First-principles data

Compound, Space group, Functional, Remark, Theoretical reach of empty surface states into the gap [eV], Theoretical reach of filled surface states into the gap [eV], Theoretical part of the gap that surface states fill [eV]
Cu3SnP7, P21/m, a search for surface states (r2SCAN), may differ on a face or cut of like energy, 0.00, 0.10, 0.10
orthorhombic CaSnO3, Pnma, a search for surface states (r2SCAN), may differ on a face or cut of like energy, 1.01, 0.33, 1.34
MgSn2O5, Cmcm, a search for surface states (r2SCAN), -, 0.00, 0.06, 0.06
tetragonal ZnAl2GeN4, I-42m, a search for surface states (r2SCAN), may differ on a face or cut of like energy, 0.37, 0.57, 0.94